compound & symmetry & system & method & result \\
\hline
L12 TiAl3 & Pm-3m & - & HSE12s & atomic volume 15 Å^3/atom \\
In2AlN3 & P3m1 & -1% uniaxial strain along [0001] & DFT-r2SCAN & lattice parameter along the a axis 3.389 Å; unit cell dimension c 8.304 Å; D_calc 6.003 g/cc; mean NN distance 2.013 Å; min. In–1NN distance 2.116 Å; maximum distance from In to its first-shell neighbors 2.178 Å \\